DFT results

## Ba2PdCuZn6 (No. 225)
DFT-r2SCAN results
plasma frequency: 3.48 eV
root-mean-square Fermi velocity: 4.27 ×10⁵ m/s
ρ_0λ product: 19.3 ×10⁻¹⁶ Ω m²

## La2Pt3InAl4 (No. 115)
DFT-r2SCAN results
plasma frequency: 4.11 eV
root-mean-square Fermi velocity: 4.84 ×10⁵ m/s
ρ_0λ product: 15.1 ×10⁻¹⁶ Ω m²
minimum plasma frequency: 2.55 eV
ħω_p (max): 4.70 eV
ρλ product along the best axis: 11.5 ×10⁻¹⁶ Ω m²

## TiAu4Al (No. 12)
DFT-r2SCAN results
plasma frequency: 2.61 eV
root-mean-square Fermi velocity: 4.02 ×10⁵ m/s
ρ_0λ product: 32.6 ×10⁻¹⁶ Ω m²
minimum plasma frequency: 1.73 eV
ħω_p (max): 3.63 eV
ρλ product along the best axis: 19.3 ×10⁻¹⁶ Ω m²

## YPd2P2 (No. 139)
DFT-r2SCAN results
plasma frequency: 4.48 eV
root-mean-square Fermi velocity: 7.31 ×10⁵ m/s
ρ_0λ product: 18.1 ×10⁻¹⁶ Ω m²
minimum plasma frequency: 4.27 eV
ħω_p (max): 4.87 eV
ρλ product along the best axis: 16.3 ×10⁻¹⁶ Ω m²